compound; symmetry; method; remark; result
monoclinic Nb2P4O15; P21, No. 4; DFT (r2SCAN); signs depend on the cell's orientation; "Pockels coefficient r22 0.66 pm/V; Pockels coefficient r63 -0.42 pm/V; Pockels coefficient r43 0.26 pm/V; Pockels coefficient r61 0.26 pm/V; Pockels coefficient r32 0.22 pm/V; Pockels coefficient r52 -0.08 pm/V"
monoclinic LuYO2(O2); Cm, No. 8; DFT (r2SCAN); signs depend on the cell's orientation; "Pockels coefficient r33 -0.59 pm/V; Pockels coefficient r11 0.26 pm/V; Pockels coefficient r13 -0.22 pm/V; Pockels coefficient r53 0.21 pm/V; Pockels coefficient r42 0.20 pm/V; Pockels coefficient r21 0.10 pm/V"
Ti2FeNiSb2; R3m; DFT (r2SCAN); signs depend on the cell's orientation; "Pockels coefficient r33 1.86 pm/V; Pockels coefficient r13 1.34 pm/V; Pockels coefficient r22 1.22 pm/V; Pockels coefficient r51 1.09 pm/V"
orthorhombic Al5Sb3Te3; Pmm2, No. 25; r2SCAN and r2SCAN+rVV10; signs depend on the cell's orientation; "Pockels coefficient r13 -2.48 pm/V; Pockels coefficient r51 -2.44 pm/V; Pockels coefficient r42 1.97 pm/V; Pockels coefficient r23 1.90 pm/V; Pockels coefficient r33 -0.93 pm/V"
tetragonal BaCuPS4; I-4, No. 82; r2SCAN and r2SCAN+rVV10; signs depend on the cell's orientation; "Pockels coefficient r51 11.8 pm/V; Pockels coefficient r41 9.09 pm/V; Pockels coefficient r13 5.98 pm/V; Pockels coefficient r63 2.77 pm/V"
TlBiP2S6; P21; DFT (r2SCAN); signs depend on the cell's orientation; "Pockels coefficient r43 1.28 pm/V; Pockels coefficient r32 0.43 pm/V"
triclinic Ag2CdZn3Ga2S8; P1, No. 1; DFT (r2SCAN); signs depend on the cell's orientation; "Pockels coefficient r52 -0.03 pm/V; Pockels coefficient r32 -0.02 pm/V; Pockels coefficient r12 -0.02 pm/V; Pockels coefficient r63 -0.01 pm/V; Pockels coefficient r61 0.01 pm/V; Pockels coefficient r33 -0.01 pm/V"
tetragonal ZnBeSe2; P-4m2, No. 115; DFT (r2SCAN); signs depend on the cell's orientation; "Pockels coefficient r51 1.00 pm/V; Pockels coefficient r13 0.71 pm/V"
tetragonal Sr4SnS5; I4, No. 79; r2SCAN and r2SCAN+rVV10; signs depend on the cell's orientation; "Pockels coefficient r33 -11.1 pm/V; Pockels coefficient r51 -2.18 pm/V; Pockels coefficient r13 -0.98 pm/V; Pockels coefficient r41 0.43 pm/V"
Sn(PF6)F; P1; r2SCAN and r2SCAN+rVV10; signs depend on the cell's orientation; "Pockels coefficient r11 -6.04 pm/V; Pockels coefficient r31 3.87 pm/V; Pockels coefficient r13 1.10 pm/V; Pockels coefficient r53 0.89 pm/V; Pockels coefficient r51 0.88 pm/V; Pockels coefficient r33 -0.83 pm/V"
monoclinic RbBe2F5; C2, No. 5; DFT (r2SCAN); signs depend on the cell's orientation; "Pockels coefficient r22 -0.06 pm/V; Pockels coefficient r61 -0.05 pm/V"
triclinic Zr7O11N2; P1, No. 1; DFT (r2SCAN); signs depend on the cell's orientation; "Pockels coefficient r33 -1.90 pm/V; Pockels coefficient r23 1.66 pm/V; Pockels coefficient r13 1.66 pm/V; Pockels coefficient r51 1.24 pm/V; Pockels coefficient r11 -0.94 pm/V; Pockels coefficient r42 0.66 pm/V"
rhombohedral CdAlSbTe; R3m, No. 160; r2SCAN and r2SCAN+rVV10; signs depend on the cell's orientation; "Pockels coefficient r33 -3.73 pm/V; Pockels coefficient r22 2.52 pm/V; Pockels coefficient r51 2.16 pm/V; Pockels coefficient r13 1.92 pm/V"
tetragonal ScGeNbO6; P42nm, No. 102; DFT (r2SCAN); signs depend on the cell's orientation; "Pockels coefficient r33 6.18 pm/V; Pockels coefficient r13 1.34 pm/V; Pockels coefficient r51 0.97 pm/V"
tetragonal Ga2Te3; I41md, No. 109; r2SCAN and r2SCAN+rVV10; signs depend on the cell's orientation; "Pockels coefficient r33 -1.05 pm/V; Pockels coefficient r13 0.67 pm/V; Pockels coefficient r51 -0.11 pm/V"
hexagonal NaBaBi; P-62m, No. 189; r2SCAN and r2SCAN+rVV10; signs depend on the cell's orientation; Pockels coefficient r11 -3.41 pm/V